## LaY₅Sb₃As₃ in Cm
WC results
remark: doubtful: it includes the strain energy of another functional's geometry
energy of mixing from LaY5Sb6 and LaY5As6 in the C2/m structure: 27.98 meV/atom